Task: estimate the r²SCAN result for D022 NbAl3.
Answer: calculated band-gap energy 0.00 eV
Experimentally, NbAl3 (phase not stated) has a band gap of 0 eV (metallic, no gap).

Q: What does r2SCAN+rVV10 give for SrSn2O3 (space group Pcca)?
A: The volume per atom is 22.4 A^3/atom.

Q: What does HSE give for In2GaP3 (space group I-4m2)?
A: The calculated minimum direct band gap is 1.59 eV and the calculated SOC-corrected band gap is 1.55 eV.

Q: What does r2SCAN+rVV10 give for beryllium in an interstitial position (Be(i)) in luzonite-type In3GaAs4 (space group P-43m, #215)?
A: The lattice volume expansion due to a single beryllium interstitial is 19.0 Å3 and the ΔM_tot of the cell on adding one Be atom is 0.39 μB.

Task: estimate the rev-vdW-DF2 result for ZrTaS4 (space group P2/m).
Answer: formation energy -1.35 eV atom⁻¹

Task: estimate the r2SCAN+rVV10 result for Ti4CN3 (space group R-3m, #166).
Answer: crystal density 5.31 g cm⁻³, formation energy with respect to competing phases 11 meV/atom, energy of cohesion 7.01 eV atom⁻¹ and electronic DOS g(EF) 0.34 per eV per atom

Task: estimate the GGA-PBEsol result for Zr31TiN32 (space group Pm-3m, #221).
Answer: B0 271 GPa

Task: estimate the DD-r2SCANH with spin-orbit coupling result for BaCa2O3 (space group P-3m1, #164).
Answer: calculated band-gap energy 4.98 eV